Crystal & Symmetry & Case & Method & Remark & Result \\
\hline
gaseous P(NH2) & - & name: amidophosphorus & B2GP-PLYP-D3(BJ)//ωB97X-D3(BJ) & the singlet is spin-contaminated, so the true gap may differ much; a ground state's spin is unsure & singlet–triplet splitting ΔE$_{ST}$ (singlet minus triplet, no ZPE) 0.03 eV \\
clean TiN (100) facet & - & MoO2Cl2 adsorbed on a full inhibitor layer of hexanethiol (bound by HexSH → C6H13S* + ½ H2; 5.6 per nm²), in-plane cell area 1.78 nm², pressure of the gas 10 Pa & transition-state theory on rev-vdW-DF2//r2SCAN+rVV10 & not checked against measurements; its electronic state is in doubt; with estimated vibrations & lg θ$_{eq}$ for molecular adsorption at 400 °C, with no reactions considered -11.1 \\
the reaction Ta(NH2)Br* → Ta(HBr)(NH)* on N-terminated ε-TaN(10-11) & - & - & harmonic transition-state theory on r2SCAN+rVV10//rev-vdW-DF2 & the same calculation in rev-vdW-DF2 missed its lab check on barriers; only an estimate, as no saddle converged & log10(k$_f$/s⁻¹) at 200 °C -14.8; log10(k$_f$/s⁻¹) at 300 °C -9.7; log10(k$_f$/s⁻¹) at 400 °C -6.1; log10 k$_r$ (s⁻¹) for the reverse reaction at 300 °C 8.7 \\
SiClF$_2$_ads → SiF$_2$_ads + Cl_ads on silicon-terminated Mo$_3$Si(110) & - & - & harmonic transition-state theory on rev-vdW-DF2 & this method missed its lab check on barriers & log10(k$_f$/s⁻¹) at 200 °C 8.4; log10(k$_f$/s⁻¹) at 300 °C 9.3; log10(k$_f$/s⁻¹) at 400 °C 9.9; log10 k$_b$ (s⁻¹ per site, unit coverages) at 300 °C 11.8 \\
OH/NH-terminated β-Si$_3$N$_4$(0001) (6.0 OH/nm², 6.0 NH/nm²) & - & etch step (*N)2(*NH)Si(OH) + HF(g) → (*N)2(*NH)SiF + H2O(g) (HF replacing OH, with a neighbouring group of the surface as the proton's relay), computational cell spanning 1.50 nm² in the surface plane & rev-vdW-DF2//r2SCAN+rVV10 & r2SCAN+rVV10 missed its lab check on barriers; a higher saddle may lie on the way; the saddle covers only a later part of the step; the surface is metastable, as it has a lower form & E$_a$ (from the adsorbed state) 1.76 eV; TS energy relative to isolated reactants 1.22 eV \\
pristine Cu(111) & - & reaction [C6H5S]* + Ru(tmm)(CO)3 → [C6H5S]Ru(tmm)(CO)2* + CO (Ru(tmm)(CO)3 = tricarbonyl(trimethylenemethane)ruthenium) at a full inhibitor layer of benzenethiol (bound by PhSH → C6H5S* + ½ H2; 5.4 per nm²), in-plane cell area 1.48 nm², pressure of the gas 10 Pa & transition-state theory on optB88-vdW//r2SCAN+rVV10 & not checked against measurements; from a constrained structure, not a true saddle; with estimated vibrations & common logarithm of the forward reaction rate coefficient (per second, from the adsorbed state) at 250 °C -80.2 \\
AlB2-type TiB$_2$ & #191 & - & PBEsol + Boltzmann transport with electron-phonon scattering & the same calculation in r2SCAN missed its lab check on Hall coefficients for a constant mean free path & ordinary low-field Hall coefficient R$_H$ for B ∥ a at 295 K (negative for electrons) -33.7 ×10⁻¹⁰ m³/C; ordinary weak-field Hall coefficient at 295 K with the field along the c axis (negative for electron-like carriers) -22.5 ×10⁻¹⁰ m³/C; ordinary R$_H$ at 295 K (low-field limit, directional average, negative if electron-like) -29.9 ×10⁻¹⁰ m³/C; Hall mobility μ$_H$ limited by electron-phonon scattering (T = 295 K, from orientationally averaged quantities) 480 cm² V⁻¹ s⁻¹ \\
pristine Pt(111) & - & reaction Hf(NMe2)4 → C8H23HfN4* + H* (by C-H scission; Hf(NMe2)4 = tetrakis(dimethylamido)hafnium) at a full inhibitor layer of (dimethylamino)trimethylsilane (bound by SiMe3(NMe2) → SiC5H14N* + ½ H2; 1.8 per nm²), cell footprint 1.67 nm² & r2SCAN+rVV10 & not checked against measurements & energy of the adsorbed products relative to the separated reactants -0.28 eV \\
CHOH adsorbed on Ru(0001) precovered with 1.3 (EtCp) per nm² & - & 1.59 nm² cell & rev-vdW-DF2 & an adsorbed state may be short-lived & adsorbate net charge from Bader charge analysis -0.48 e; adsorption-induced work function change -0.16 eV; maximum harmonic vibrational wavenumber of the adsorbate 3478 cm-1 \\
hafnon (HfSiO$_4$) & - & substitutional boron impurity at the silicon site, most favourable atomic arrangement for each defect charge & DD-r2SCAN & the supercell may bias an open shell's anisotropy; not checked against measurements & P$_{min}$ (q = 0), lowest principal value of the elastic dipole tensor P$_{ij}$ (P > 0 for expansion) -13.7 eV; middle principal value of the elastic dipole tensor P$_{ij}$ at q = 0 (positive = expands the crystal) -10.2 eV; largest eigenvalue of the defect force-dipole tensor at charge 0 (positive when the defect expands the lattice) -2.7 eV \\
clean (110)-oriented RuAl surface & - & O atom (bonded to C and Si, and to Al of the surface; one of 2 alike) of intact adsorbed Si(OEt)4, 1.00 nm⁻² coverage & r2SCAN on r2SCAN+rVV10 geometries & at best metastable, as a reacted form is lower & ground-state Bader charge of O -1.43 e; q$_{Bader}$(O) with the core hole (hole charge included) -0.87 e; screening electrons gained by the adsorbate with the core hole (Bader count, which overstates charge transfer) 0.55 \\
clean Si(001)-2×1 with a single Sn atom at the nearest non-bonded equivalent surface site & - & reaction GeH4(g) → GeH3* + H* (dissociative adsorption) at the two atoms of one dimer (bare Si and bare Si), cell cross-section 2.36 nm² parallel to the surface & HSE06-D3(BJ)//r2SCAN+rVV10 & r2SCAN+rVV10 missed its lab check on barriers & E$_a$ from the adsorbed state 0.35 eV; E$_{TS}$ relative to separated reactants -0.16 eV; ΔE‡_rev 2.25 eV \\
excess K atom in non-crystalline Ti$_{42}$C$_{17}$N$_{41}$ & - & optimized from starting points in the largest free-volume pockets, avg. over sites & r2SCAN meta-GGA & a learned potential made the glass & Bader partial charge of potassium at the transition state of the lowest-activation-energy hop 0.70 e; K Bader volume in the transition state for the lowest-barrier migration hop 14.8 Å3; magnetic moment on K at the transition state for the lowest-energy-barrier hop 0.0 μ_B; minimum K–neighbour separation at the saddle point of the most facile hop 2.37 angstrom \\
a free-standing (10-10) film of 8 cation layers cut from α (corundum, R-3c) Al2O3 & - & indexed on a 4.8 × 4.8 × 13.0 Å cell, 2×1 cell, bare, doped with 1 Y for Al per 123 Å² cell, dopants in the outermost cation layer & PBEsol on r2SCAN+rVV10 geometries & the same calculation in r2SCAN+rVV10 missed its lab check & energy change on moving Y from the middle of the film to this layer (negative if favorable) -1.866 eV per Y \\
polar orthorhombic (Pca21) HfO2 with Gd on 6.25% of the cation sites and compensating vacancies on 1.56% of the O sites & - & stress-free, one quasi-random Hf30Gd2O63 cell, uniform polarization reversal with the polar and spacer layers swapping roles & r2SCAN meta-GGA & the same calculation in r2SCAN+rVV10 missed its lab check; another path to the same state is lower; real films switch at far lower fields & homogeneous-switching coercive field from the path's steepest slope, forward 13.3 MV/cm; ideal coercive field from the steepest point of the switching energy profile, backward 11.0 MV/cm \\
a-Al$_2$O$_3$ surface terminated by OH (7.2 nm⁻²), with Ru(dmbd)(CO)$_2$ chemisorbed through loss of CO from Ru(dmbd)(CO)$_3$ & - & reaction Ru(dmbd)(CO)2* + H2 → Ru(dmbd)(CO)(H2)* + CO (with the co-reactant's H-H bond parted), in-plane cell area 1.11 nm², pressure of the gas 10 Pa & transition-state theory on rev-vdW-DF2//r2SCAN+rVV10 & not checked against measurements; one patch of a glass that a learned potential made; the slab has a lower form; with estimated vibrations & log10 of the net rate per site in s⁻¹ at 150 °C, ignoring competing reactions -18.3; log10 of the net rate per site in s⁻¹ at 250 °C, ignoring competing reactions -14.3; log10 of the net rate per site in s⁻¹ at 350 °C, ignoring competing reactions -11.6; log10 of the net rate per site in s⁻¹ at 450 °C, ignoring competing reactions -9.6 \\
bare TiN(100) compared with a-Si$_3$N$_4$ terminated by 4.3 NH$_2$ and 4.3 NH groups per nm² & - & initial uptake of (1-ethyl-1,4-cyclohexadiene)(ethylbenzene)ruthenium after the inhibitor acetic acid (100 Pa; a layer with a one-molecule gap in each cell wherever it stays), 10 Pa precursor partial pressure & transition-state theory on optB88-vdW//r2SCAN+rVV10 (no better than guessing on published processes) & r2SCAN+rVV10 missed its lab check on sticking probabilities; first steps on ideal surfaces, not a film's selectivity; one patch of a glass that a learned potential made; the slab has a lower form; this approach missed its lab check on selectivity; uptake on Si3N4 is rough; uptake on TiN(100) is rough & log10 of the uptake rate ratio, TiN(100) versus Si$_3$N$_4$, 150 °C -7.5; log10 of the uptake rate ratio, TiN(100) versus Si$_3$N$_4$, 250 °C -7.4; log10 of the uptake rate ratio, TiN(100) versus Si$_3$N$_4$, 350 °C -7.2 \\
reduced-density amorphous InGaZnO$_4$ (ρ = 4.75 g cm⁻³) & - & O atom (bonded to 2 In, 1 Ga and 1 Zn; 3.28 Å from the defect) at an O vacancy holding one H (charge -1; as H on metal; the missing O was bonded to 1 In and 3 Zn; nearest metals Zn at 1.7 Å, In at 2.0 Å, Zn at 2.3 Å, Zn at 3.1 Å and Zn at 3.2 Å) & r2SCAN meta-GGA & such values missed their lab check; a learned potential made the glass; it may ionize in a larger cell; metals trap two of the electrons, and in HSE06 such forms are almost never as stable as charge +1 & electric quadrupole coupling constant C_Q of the O-17 nucleus -2.81 MHz; EFG asymmetry parameter η 0.69 \\
ZrN & Fm-3m & randomly placed Zr vacancies, 2.9 per 100 lattice sites, or 6% of the Zr sites & LDA on PBEsol geometries & - & N(E$_F$) 0.31 states/(eV atom) \\
gas-phase reaction SiI3OCH(CH3)2 → SiI2OCH(CH3)2 + I & - & - & a collision-limit estimate on PBE0-D3(BJ) with Lindemann falloff & not checked against measurements & log10 of the upper limit to the rate constant in s⁻¹ at 300 °C in 100 Pa of N$_2$ -8.3 \\
alpha-quartz SiO2 & P3221 & Al on Si's site next to Al on Si's site, charge -1, spin 1/2, about C1 symmetry, nucleus: Si with 4 O at 1.58 to 1.62 Å, 3.47 Å from the atom with the most spin & r2SCAN on HSE06 geometries & the isotropic part lacks core polarization & A$_{iso}$(²⁹Si) 1.24 MHz; axial component b of the ²⁹Si hyperfine tensor (A∥ = a + 2b) -0.33 MHz \\
gas-phase reaction P(NEt2)3 + H2O → P(NEt2)2(OH) + HNEt2 & - & - & transition-state theory on ωB97M-V//PBE0-D3(BJ) & not checked against measurements; the barrier from the reactants' complex may be much higher & log10(k′/s⁻¹), with k′ the pseudo-first-order rate constant at 100 Pa co-reactant and 200 °C -12.7; log10(k′/s⁻¹), with k′ the pseudo-first-order rate constant at 100 Pa co-reactant and 300 °C -10.2; log10(k′/s⁻¹), with k′ the pseudo-first-order rate constant at 100 Pa co-reactant and 400 °C -8.3 \\
formation of CCCHCC* and H* from adsorbed CHCCHCC on (010)-oriented ScSi with Sc/Si surface termination (Miller indices for c < a < b) & - & - & harmonic transition-state theory on rev-vdW-DF2 & this method missed its lab check on barriers & log10(k$_f$/s⁻¹) at 200 °C 4.6; log10(k$_f$/s⁻¹) at 300 °C 6.1; log10(k$_f$/s⁻¹) at 400 °C 7.2; log10 k$_b$ (s⁻¹ per site, unit coverages) at 300 °C 5.9 \\
reaction H2* → 2 H* on Si-terminated C49-TiSi2(021) (axes a < c < b) & - & - & rev-vdW-DF2 & not checked against measurements & Δ$_r$E for separately adsorbed species -0.77 eV \\
SiH$_3$(NiPr$_2$) on a (2×2)-O overlayer at fcc hollows on Ir(111), θ_O = 1/4 ML & - & coverage 0.98 per nm², reacted: split into SiC6H14N (on Ir and O), 2 × H (on Ir) and OH (with O from the surface, unbound), 3 Si-H bonds opened & r2SCAN+rVV10 & not checked against measurements; other products may be lower & reactive adsorption energy from the gas (negative if exothermic) -5.06 eV \\
Au & #225 & free-standing 1.07 nm diameter [100] nanowire, periodic cell of 21 atoms, current parallel to the wire, at 300 K & PBEsol + non-self-consistent spin-orbit coupling on rescaled r2SCAN geometries & not checked against measurements & ballistic conductance G$_b$ with E$_F$ shifted by -0.2 eV 9.87 G₀; ballistic conductance G$_b$ with E$_F$ shifted by -0.1 eV 9.69 G₀; ballistic conductance G$_b$ with E$_F$ shifted by +0.1 eV 8.52 G₀; ballistic conductance G$_b$ with E$_F$ shifted by +0.2 eV 10.1 G₀ \\
reaction Ti(N(CH3)2)4* → Ti(CH3NCH2)(N(CH3)2)3* + H* on Al-terminated γ-TiAl(110) & - & - & rev-vdW-DF2 & this method puts whole depositions too far uphill & Δ$_r$E for separately adsorbed species -0.38 eV \\
thermal ALD of Mo on Mo(110) from MoHCp(CO)3, then HCOOH & - & doses: 10 Pa for 2 s then 100 Pa for 10 s, with 5 s purges & a mean-field microkinetic model on RPBE//rev-vdW-DF2 (worse than guessing on published processes) & this model missed its lab check; the model has no sink for the precursor's carbon, so any that stays limits growth; saturation is unsure, as dense layers rebuild the surface; no growth of Mo, with solid C favoured; that may be false, as this functional puts deposition too far uphill; not yet steady & net Mo deposition per ALD cycle at 100 °C 0.019 atoms/nm² \\
CH$_3$N* dissociation to CH$_2$N* + H* on the RhAl(110) surface exposing both Al and Rh & - & - & rev-vdW-DF2 & - & stretched C-H bond length in the TS geometry (bond breaking) 1.54 angstrom; rigid-slab imaginary frequency at the first-order saddle point, given as a positive number 774 cm-1; net Bader charge of the adsorbate at the transition state -0.87 e; zero-point energy contribution to the forward activation barrier -0.14 eV \\
an isolated pair of neutral Be and Ga atoms & - & lowest electronic state found, head-on collision, by centre-of-mass energy & scalar-relativistic Hartree-Fock & not checked against measurements & distance of closest approach at 1000 eV 0.3023 angstrom; distance of closest approach at 3000 eV 0.1835 angstrom \\
SiCl$_2$I$_2$_ads → SiClI$_2$_ads + Cl_ads on silicon-terminated NiSi$_2$(111) & - & - & RPBE//rev-vdW-DF2 & a lower path, on which other bonds change too, may exist & TS energy vs. gas-phase reactant 1.23 eV \\
[Al(NO$_3$)(H$_2$O)$_5$]²⁺(aq) & - & octahedral, singlet, ligand bound by 1 O; ligand, in any protonation state: nitrate & B3LYP-D4/C-PCM with no outer waters & - & maximum harmonic vibrational wavenumber 3804 cm-1 \\